Simulation summary

* Ta₂NbB₂ [P4/mbm]: r2SCAN meta-GGA average Bader charge of Ta 1.07 e, average Bader charge of Nb 0.58 e, average Bader charge of B -1.36 e
* Na₂NpI₆ [R3̄]: r2SCAN+rVV10 6d orbital population per Np atom (occupied states) 2.3, 5f orbital population per Np atom (occupied states) 4.0, Np 5f-band center vs. VBM (occupied states) -0.61 eV, 5p orbital population per I atom (occupied states) 5.3, I 5p-band center vs. VBM (occupied states) -1.18 eV
* Pd₉Ge₂Bi [P4/mmm]: r2SCAN meta-GGA 6s orbital population per Bi atom (occupied states) 1.7, mean energy of the filled bismuth 6s states measured from the Fermi level -11.50 eV, 6p orbital population per Bi atom (occupied states) 2.9, mean energy of the filled bismuth 6p states measured from the Fermi level -4.91 eV
* Hf₇Sb₂As₂ [Imm2]: r2SCAN meta-GGA unscreened intraband plasma energy 2.89 eV, lowest bare plasma energy over all polarisations 2.35 eV, first (lowest) plasmon energy 18.48 eV, opaque-surface solar absorptance α_sol 48 %, daylight transmittance of a 10 nm film 27 %, spectral extent of optical hyperbolicity 0.00 eV